[ωB97M-V//r2SCAN+rVV10] β-Si3N4(0001) with 6.0 OH and 6.0 NH per nm², carrying the product of Ru(chd)(CO)3 → Ru(chd)(CO)2* + CO, reaction Ru(chd)(CO)2* + H2 → Ru(chd)(CO)(H2)* + CO, 1.50 nm² of surface per supercell (remark: not checked against measurements; the reference surface relaxed to a lower form; the slab has a lower form): activation barrier from the adsorbed state = 1.37 eV, ΔE_TS (vs. separated reactants) = 1.28 eV, max ΔE‡ from a minimum on the path = 1.64 eV, adsorbed-product state energy with respect to the isolated reactants = 0.81 eV, overall energy change of reaction from isolated reactants to isolated products = 0.94 eV, energy of desorption of the volatile product = 0.13 eV
[optB88-vdW//r2SCAN+rVV10] bare Mo(110), reaction C3H9Si* → CH3* + C2H6Si* at a full inhibitor layer of chlorotrimethylsilane (bound by SiMe3Cl → SiC3H9* + Cl*; 2.0 per nm²), 1.54 nm² cell (remark: r2SCAN+rVV10 missed its lab check on layers' densities and losses): activation energy E_a = 0.43 eV
[r2SCAN+rVV10] wurtzite CoO(0001) with 5.7 bridging OH per nm² (a model of cobalt's native oxide), reaction Ru(PhEt)(Et-chd) → C16H21Ru* + H* (by C-H scission, and then H2O leaves to the gas, taking the surface's OH with it; Ru(PhEt)(Et-chd) = (1-ethyl-1,4-cyclohexadiene)(ethylbenzene)ruthenium), 1.40 nm² cell (remark: this method missed its lab check on barriers; a lower path may exist; crowded by its periodic images): activation barrier from the adsorbed state = 1.29 eV
[rev-vdW-DF2//r2SCAN+rVV10] amorphous TiO2 with 4.1 OH per nm², carrying the product of O-H* + Mo(MeCp)(CO)2(NO) → O-Mo(CO)2(NO)* + MeCpH, reaction Mo(CO)2(NO)* + H2 → Mo(CO)(NO)(H2)* + CO, 1.46 nm² of surface per supercell (remark: not checked against measurements; one patch of a glass that a learned potential made): activation barrier from the adsorbed state = 2.06 eV, ΔE_TS (vs. separated reactants) = 1.76 eV, adsorbed-product state energy with respect to the isolated reactants = 1.33 eV, overall energy change of reaction from isolated reactants to isolated products = 1.44 eV, energy of desorption of the volatile product = 0.11 eV
[r2SCAN+rVV10] clean copper (111) surface, reaction SiMe2Cl2 → C2H5Cl2Si* + H* (by C-H scission; SiMe2Cl2 = dichlorodimethylsilane), 0.88 nm² of surface per supercell (remark: this method missed its lab check on barriers): activation barrier from the adsorbed state = 1.33 eV, ΔE_TS (vs. separated reactants) = 0.79 eV
[ωB97M-V//r2SCAN+rVV10] amorphous Al2O3 with 7.2 OH per nm², carrying the product of O-H* + MoO2Br2 → O-MoO2Br* + HBr, reaction MoO2Br* + H2 → MoHO2* + HBr, 1.11 nm² cell (remark: not checked against measurements; one patch of a glass that a learned potential made; the slab has a lower form): activation barrier from the adsorbed state = 1.85 eV, ΔE_TS (vs. separated reactants) = 1.72 eV, adsorbed-product state energy with respect to the isolated reactants = 0.90 eV, overall energy change of reaction from isolated reactants to isolated products = 1.22 eV, energy of desorption of the volatile product = 0.32 eV
[HSE06-D3(BJ)//r2SCAN+rVV10] hydroxylated h-La2O3(0001) with 10.0 OH nm⁻², reaction [C4H9S]* + MoCl5 → Cl* + [C4H9S]MoCl4 at a full inhibitor layer of butanethiol (bound by BuSH + OH* → C4H9S* + H2O; 5.8 per nm²), 1.20 nm² of surface per supercell (remark: not checked against measurements; a higher saddle may lie on the way; an unconfirmed saddle; its electronic state is in doubt; the slab has a lower form; the surface has many forms, and lower ones may exist): activation barrier from the adsorbed state = 2.36 eV
[RPBE//r2SCAN+rVV10] bare cubic TaN(100), distorted, reaction Ru(C6H6)(chd) → C12H13Ru* + H* (by C-H scission, on the surface's metal atoms; Ru(C6H6)(chd) = (benzene)(1,3-cyclohexadiene)ruthenium), 1.54 nm² cell (remark: r2SCAN+rVV10 missed its lab check on barriers; a higher saddle may lie on the way; a lower path may exist; a structure isn't fully relaxed; crowded by its periodic images; its electronic state is in doubt; the adsorbed molecule has a nearly broken bond; the ideal slab's distortion is peculiar to this cell): activation barrier from the adsorbed state = 0.94 eV